Formula & System & Functional & Remark & Result \\
\hline
amorphous Ga-Zn-O with Ga:Zn = 1:1 & O atom (bonded to 1 Ga and 2 Zn; 3.34 Å from the defect) (the lower in coupling of 2 such) at an O vacancy (charge 0; the missing O was bonded to 1 Ga and 3 Zn; nearest metals Zn at 1.5 Å, Zn at 1.6 Å, Zn at 1.9 Å, Ga at 1.9 Å and Zn at 3.7 Å) & r²SCAN & such values missed their lab check; a learned potential made the glass & quadrupole coupling C_Q of ¹⁷O 5.15 MHz; field-gradient asymmetry η 0.53 \\
bare monoclinic ZrO2(001) slab & etch step CF4(g) → CF3 (on 1 O and 1 Zr) + F (on 2 Zr) (CF4 breaking its C-F bond), cell area 1.07 nm² & HSE06-D3(BJ)//r2SCAN+rVV10 & not checked against measurements; the surface is metastable, as it has a lower form & adsorption energy before reaction (negative if bound) -0.25 eV; reaction energy (from the separated reactants to the product) -3.02 eV \\
gaseous Hf(allyl)(NMe2)3 & name: (allyl)tris(dimethylamido)hafnium & ωB97X-D3(BJ) & - & Hirshfeld charge on the Hf atom 0.64 e; Hirshfeld charge on the allyl ligand -0.12 e; least positive Hirshfeld charge on one dimethylamido ligand -0.20 e; most positive Hirshfeld charge on one dimethylamido ligand -0.14 e \\
RuAl (CsCl prototype), Σ5 (210)[001] symmetric tilt GB, Cu on Al site & solute swapped for an Al atom 1.0 Å from the plane of the boundary, one per 1.19 nm² of boundary area & r²SCAN & not checked against measurements & segregation energy from a substitutional site in bulk RuAl (negative if bound) -0.51 eV \\